First-principles data

- BaSrHf2O6 (Fm-3m): PET-OMAD-S+D3(BJ) (machine-learned potential) energy measured from that of the P4/mmm ordering with an unlike-pair fraction of 33% 3.522 meV/atom
- barium iron niobate (Ba₂FeNbO₆) (P4/mmm), P4/mmm-type order, 67% pairs of dissimilar atoms: PET-OMat-S (machine-learned potential) energy measured from that of the P4/mmm ordering with an unlike-pair fraction of 33% -11.84 meV/atom